First-principles data

- AsCrTe (space group #198): PBEsol mean electron mass 0.35 m_e
- Ag$_{2}$V$_{3}$ (space group #139): r2SCAN lattice constant a 3.022 Å, lattice constant c 16.31 Å
- BiNbO$_{4}$ (bismuth orthoniobate) (space group #15), substitutional tin impurity at the niobium site, 1 in 4: HSE06 theoretical widest gap near the Fermi level 3.513 eV, theoretical gap between filled and empty levels 0.000 eV; vs experimental value: undoped BiNbO4 (phase not stated): band gap 2.6 eV
- Zr8C3N5 (space group Cm), neutral N vacancy (site 4 of 5), 48-atom cell, from the pure elements: HSE06 (remark: doubtful: it includes the strain energy of another functional's geometry) defect formation energy 2.95 eV
- MgRuIrGe (space group F-43m), (110) surface, 8.5 Å film: HSE06 (remark: doubtful: it includes the strain energy of another functional's geometry) surface energy 1.93 J/m2
- RhZn (110) (space group #221), 14.7 Å film: r²SCAN+SOC work function 4.85 eV
- GeHf$_{2}$ (space group #140), substitutional bismuth impurity at the germanium site, 1 in 8: vdW-DF3-opt1 density of states within about 0.4 eV of the Fermi level 0.430 states/eV per atom
- Ba$_{2}$MoO$_{6}$W (space group #225): LAK energy of formation -2.74 eV/atom
- Cl$_{5}$Cs$_{2}$Ni (space group #107): r2SCAN mean electron mass 2.92 m_e
- HfZr2NbN4 (space group P2/m), C substituting for N (next to 2 Hf, 1 Nb and 3 Zr), 1 in 16: r2SCAN density of states within about 0.4 eV of the Fermi level 0.354 states/eV per atom
- Mg2NiBr6 (space group C2/m): LDA (VWN) net moment 0.22 μB/atom
- C$_{5}$CrTi$_{2}$V$_{2}$ (space group #160), neutral carbon monovacancy (next to 3 Cr and 3 V), 40-atom cell: PBEsol largest spin moment on one atom 0.982 μB
- YAB (Al$_{3}$B$_{4}$O$_{12}$Y), substitutional germanium impurity at the boron site (site 1 of 2), 1 in 8: DD-RSH-CAM (remark: doubtful: differences from other cells or methods may come from unequal k-meshes, smearings or other settings) largest spin moment on one atom 0.388 μB
- Cr4AgZnSe8 (space group I-4m2): PBEsol density of states within about 0.4 eV of the Fermi level 0.319 states/eV per atom, spin polarisation near the Fermi level 73.83 %, largest spin moment on one atom 2.809 μB
- As$_{2}$S$_{6}$Sn$_{3}$ (10-11) (space group #147), 8.8 Å film: HISS electron affinity 3.34 eV
- SnTi$_{3}$ (space group #221), substitutional platinum impurity at the titanium site, 1 in 24: r2SCAN lattice constant a 4.148 Å, mean distance from the doped site to its 12 nearest neighbours 2.914 Å, change in volume per atom -0.475 %
- Mo$_{2}$Ru$_{5}$W (space group #42), neutral tungsten monovacancy, 32-atom cell, from the pure elements: r²SCAN+SOC (remark: doubtful: it includes the strain energy of another functional's geometry) defect formation energy 3.07 eV
- AgCr$_{4}$Se$_{6}$Te$_{2}$Zn (space group #160): HISS largest spin moment on one atom 3.252 μB
- Pt$_{2}$SSe$_{7}$Sn$_{2}$ (space group #8), 2D form, 1 layer: HSE06 mean electron mass 0.45 m_e
- AuCuSi (space group F-43m), (110) surface, 8.1 Å film: PBEsol (remark: doubtful) density of states within about 0.2 eV of the Fermi level 0.274 states/eV per atom
- K$_{2}$UO$_{4}$ (potassium monouranate) (space group #139), neutral oxygen monovacancy (2-fold site), 35-atom cell: r2SCAN net spin moment of the cell 2 μB, largest spin moment on one atom 1.161 μB
- InMoO$_{4}$ (001) (space group #14), 7.3 Å film: LDA (remark: doubtful: it includes the strain energy of another functional's geometry) surface energy 0.67 J/m2
- 3R-moly disulfide, substitutional arsenic impurity at the sulfur site (site 1 of 2), 3.12% As: r²SCAN+D3(BJ) lattice constant a 3.182 Å, lattice constant c 18.25 Å, mean distance from the doped site to its 3 nearest neighbours 2.526 Å, change in volume per atom -0.355 %
- CaNi2In2 (space group C2/m), (010) surface, 8.0 Å film: r2SCAN mean distance to the nearest neighbour 2.541 Å, distance between the film's outermost nuclei 6.180 Å, shortest distance between two atoms 2.311 Å
- Ge$_{3}$SeSn$_{2}$Te$_{4}$ (11-20) (space group #160), 8.7 Å film: HSE06 theoretical smallest direct gap 1.242 eV
- VPt4Pd2 (space group C2/m), (110) surface, 7.0 Å film: rev-vdW-DF2 (remark: doubtful: it includes the strain energy of another functional's geometry) surface energy 2.19 J/m2
- Ga$_{2}$Ta$_{3}$Zr (space group #42): HSE06 (remark: doubtful: it includes the strain energy of another functional's geometry) energy of formation -0.38 eV/atom
- ADP (H$_{6}$NO$_{4}$P) (space group #122), substitutional silicon impurity at the nitrogen site, 1 in 4: LDA net spin moment of the cell 1 μB, largest spin moment on one atom 0.228 μB
- AuSb (space group #62), substitutional indium impurity at the antimony site, 1 in 16: r2SCAN (remark: doubtful: it includes the strain energy of another functional's geometry) substitution energy -0.49 eV
- BaGa$_{3}$InMg (space group #156): r2SCAN density of states within about 0.4 eV of the Fermi level 0.458 states/eV per atom, energy of mixing from BaMgGa4 and BaMgIn4 in the P6/mmm structure 25.81 meV/atom
- Co$_{3}$Mn$_{4}$Ni (space group #229): PBEsol (remark: doubtful) energy of mixing from NiMn and CoMn in the Pm-3m structure 11.64 meV/atom
- AgCl$_{6}$CrRb$_{2}$ (space group #1): HLE17 net spin moment of the cell 8.993 μB, largest spin moment on one atom 3.234 μB